Computed values

AsMgPSi (I212121) by r2SCAN's bands fitted to HSE06's (with spin-orbit coupling) -> band-gap energy of the bands employed, from HSE06 with spin-orbit coupling (SOC) 1.86 eV
CdSe (P3221) by r2SCAN's bands fitted to HSE06's (with spin-orbit coupling) -> band-gap energy of the bands employed, from HSE06 with spin-orbit coupling (SOC) 1.28 eV
CdGeP2 chalcopyrite by r2SCAN's bands fitted to HSE06's (with spin-orbit coupling) -> band-gap energy of the bands employed, from HSE06 with spin-orbit coupling (SOC) 1.68 eV
InLa3Te6 (Cmc21) by r2SCAN's bands fitted to HSE06's (with spin-orbit coupling) -> band-gap energy of the bands employed, from HSE06 with spin-orbit coupling (SOC) 1.35 eV
Cd3Se4TeZn2 (Imm2) by r2SCAN's bands fitted to HSE06's (with spin-orbit coupling) -> band-gap energy of the bands employed, from HSE06 with spin-orbit coupling (SOC) 1.21 eV
BeCd4Te5 (I-4) by r2SCAN's bands fitted to HSE06's (with spin-orbit coupling) -> band-gap energy of the bands employed, from HSE06 with spin-orbit coupling (SOC) 1.68 eV
As4Rb2Zn5 (Cmcm) by r2SCAN's bands fitted to HSE06's (with spin-orbit coupling) -> band-gap energy of the bands employed, from HSE06 with spin-orbit coupling (SOC) 0.97 eV
ordered Mg0.5Zn0.5Te (P-4m2) by r2SCAN's bands fitted to HSE06's (with spin-orbit coupling) -> band-gap energy of the bands employed, from HSE06 with spin-orbit coupling (SOC) 2.25 eV